| crystal | symmetry | case | theory | calculated VBM–CBM gap [eV] |
|---|---|---|---|---|
| SrAu2SiSe4 | I222 | (010) surface, 15.4 Å film | HSE06 | 2.13 |